Calculated properties

PBEsol (partly with r2SCAN force constants) + T-matrix and Boltzmann transport run on zinc-blende AlAs, Zn incorporated on the Al sublattice (Zn_Al), charge -1, no free-carrier scattering, 1e20 defects/cm³ (remark: the same calculation in r2SCAN missed its lab check on dopants that give free carriers; the defect's scattering is probably a little low) finished: mean phonon-defect scattering rate (0.5 THz) = 0.0076 ns⁻¹, mean phonon-defect scattering rate (1 THz) = 0.19 ns⁻¹, mean phonon-defect scattering rate (1.5 THz) = 2.7 ns⁻¹, mean phonon-defect scattering rate (2 THz) = 54 ns⁻¹, mean phonon-defect scattering rate (3 THz) = 33 ns⁻¹, mean phonon-defect scattering rate (4 THz) = 31 ns⁻¹
r2SCAN + Boltzmann transport with a constant mean free path run on α-Ti in P63/mmc, No. 194, r2SCAN structure (remark: not checked against measurements; the lattice has imaginary phonons at 295 K in one or more functionals) finished: transverse orbital magnetoresistance Δρ/ρ (averaged over three axes, with field times mean free path at 100 T nm) = 0.29 %, transverse orbital magnetoresistance Δρ/ρ (averaged over three axes, with field times mean free path at 1000 T nm) = 18 %, longitudinal orbital magnetoresistance Δρ/ρ (averaged over three axes, with field times mean free path at 100 T nm) = 0.072 %, longitudinal orbital magnetoresistance Δρ/ρ (averaged over three axes, with field times mean free path at 1000 T nm) = 2.4 %